First-principles data

tetragonal magnesium tungsten oxide (MgWO4) (space group I41/a, tetragonal) / PET-MAD-S 1.6 (machine-learned potential) / lowest optical phonon at the zone centre (negative if imaginary) 56.04 cm⁻¹
famatinite (Cu3SbS4), +2% [100] uniaxial strain / DFT (PBEsol) / lowest optical phonon at the zone centre (negative if imaginary) 73.21 cm⁻¹